ruthenium metal in P6₃/mmc, under equibiaxial tensile strain in the (0001) plane, relaxed along the normal
functional: r2SCAN
separation r(Ru–Ru) of the neighboring atoms pulled apart most when biaxially strained by 0%: 2.704 Å
separation r(Ru–Ru) of the neighboring atoms pulled apart most when biaxially strained by 0.8%: 2.726 Å
separation r(Ru–Ru) of the neighboring atoms pulled apart most when biaxially strained by 2%: 2.758 Å
separation r(Ru–Ru) of the neighboring atoms pulled apart most when biaxially strained by 4%: 2.812 Å
separation r(Ru–Ru) of the neighboring atoms pulled apart most when biaxially strained by 6%: 2.866 Å
separation r(Ru–Ru) of the neighboring atoms pulled apart most when biaxially strained by 8%: 2.921 Å